With DFT-PBE, we obtain for rhombohedral ordered Mg0.5Zn0.5Si0.5Ge0.5O3 [R3] (+1.5% biaxial strain in the (0001) plane) an effective mass of electrons of 0.31 mₑ.
With DFT-PBEsol, we obtain for PdSeO4 [C2/c] a volume per atom of 15.8 Å³/atom.
Calculations on trigonal MoSTe [P3m1] (+1.5% biaxial strain in the (0001) plane) with DFT (LDA) yield an electronic density of states near the Fermi level (within about 0.4 eV) of 0.123 states/eV per atom.
With r2SCAN+D4, we obtain for cubic CsTe2O6 [Fd-3m] (on the lattice of CsSe2O6) an electronic density of states near the Fermi level (within about 0.4 eV) of 0.088 states/eV per atom.
Calculations on monoclinic ordered Sn0.5Ge0.5S0.25Se0.75 [Pm] with DFT-PBE yield a directionally averaged hole effective mass (harmonic mean) of 0.444 mₑ.
With DFT-PBEsol, we obtain for trigonal Co6Pd [P-3m1] (-0.75% biaxial strain in the (0001) plane) a lattice strain perpendicular to the (0001) planes of 0.474 %.
Calculations on orthorhombic ordered Hf0.25Zr0.5Ti0.25O2 [C222] (-3% uniaxial strain along [100]) with DFT-PBEsol yield a calculated energy band gap of 3.11 eV.
Calculations on ZrS2 [P42/nmc] with SCAN (remark: doubtful: it includes the strain energy of another functional's geometry) yield a ΔEf of -1.58 eV/atom. In the lab, ZrS2 (α, P-3m1) shows a formation enthalpy of -577.39 kJ/mol (298 K).